Calculated properties

Q: What does DFT (PBEsol) give for randomly placed Sn atoms on Ir sites in Ir (iridium) (Fm-3m, #225) (c = 5.8/100 per lattice site)?
A: The root-mean-square displacement of the atoms from their lattice sites is 0.05 Å and the largest principal strain against the perfect crystal at equal volume (in any cell, uncertain by up to 2 points) is 0.1 %.